Q: What does DFT (r2SCAN) give for chlorine substituting for silicon at the Σ3 (112)[1-10] symmetric tilt grain boundary in fluorite CoSi2 (substituting on the most compressed Si site, one solute atom per 1.04 nm²) (remark: not checked against measurements)?
A: The segregation energy relative to a substitutional site in bulk CoSi2 (negative = favorable segregation) is -0.42 eV.